Computed values

alpha2-trititanium aluminide, zinc at the titanium position ($\mathrm{Zn_{Ti}}$), substituted fraction x = 1/18 | r²SCAN | ΔE$_{sub}$ 0.30 eV
Ir$_{3}$Rh(100) surface [I4/mmm], film thickness 3.8 Å | HSE06 | calculated band gap 0.00 eV
Y$_{5}$Ir$_{2}$Ga [Fmmm], tin at the gallium position ($\mathrm{Sn_{Ga}}$), substituted fraction x = 1/4 | GGA-PBEsol | ΔE$_{sub}$ -0.65 eV
Pd$_{3}$Ag$_{2}$Sb [P2/m] | GGA-PBEsol | density of states N(E) averaged over approximately E$_{F}$ ± 0.4 eV 0.392 states/eV per atom
Zr$_{2}$NiSi$_{2}$ [C2/m], germanium at the silicon position ($\mathrm{Ge_{Si}}$) (4-fold site), substituted fraction x = 1/12 | LDA (remark: doubtful: it includes the strain energy of another functional's geometry) | ΔE$_{sub}$ 0.41 eV
Ir$_{2}$Co$_{3}$Ag(11$\bar{2}$0) surface [P3m1], film thickness 6.6 Å | GGA-PBEsol | density of states N(E) averaged over approximately E$_{F}$ ± 0.2 eV 1.224 states/eV per atom | DOS spin polarization near E$_{F}$ -31.20 % | highest spin moment of any atom 1.928 Bohr magnetons
NbRh [P2/m], platinum at the rhodium position ($\mathrm{Pt_{Rh}}$) (site 2 of 2), substituted fraction x = 1/12 | r²SCAN | ΔE$_{sub}$ -0.60 eV
PbGaBO$_{4}$ [Pnma] | HSE06 | calculated largest gap near E$_{F}$ 4.303 eV | calculated occupied-unoccupied gap 4.303 eV